{"formula": "HfSc2Zn6", "sg": "P6/mmm", "xc": "PET-OMAD-S (machine-learned potential)", "bulk modulus [GPa]": 90}
{"formula": "Li4SrBi2", "sg": "R-3m", "xc": "PET-MAD-S 1.6 (machine-learned potential)", "elastic constant C44 [GPa]": 15.19, "Poisson's ratio (Hill average)": 0.194, "longitudinal speed of sound in a polycrystal [km/s]": 3.291, "transverse speed of sound in a polycrystal [km/s]": 2.027, "elastic Debye temperature [K]": 229.0}
{"formula": "Ni3In", "sg": "P63/mmc", "case": "(10-10) surface, 4.6 Å film", "xc": "HSE06", "remark": "doubtful: it includes the strain energy of another functional's geometry", "surface energy [J/m2]": 1.09}
{"formula": "Ga5P4Sb(010) slab", "sg": "Cm", "case": "thickness t = 3.9 Å", "xc": "r2SCAN", "electron affinity [eV]": 3.61}
{"formula": "FeSc4Te", "sg": "C2/c", "xc": "r2SCAN", "density of states within about 0.4 eV of the Fermi level [states/eV per atom]": 0.770}
{"formula": "Al3Ge2Mg3Pd", "sg": "P-62m", "xc": "MS-PBEl", "remark": "doubtful: it includes the strain energy of another functional's geometry", "energy of formation [eV/atom]": -0.39}
{"formula": "MnPdTe4", "sg": "C2/m", "xc": "MACE-MPA-0 (machine-learned potential)", "energy of formation [eV/atom]": -0.31}
{"formula": "F6PdTl2(110) slab", "sg": "Fm-3m", "case": "thickness t = 9.0 Å", "xc": "r2SCAN", "electron affinity [eV]": 5.63}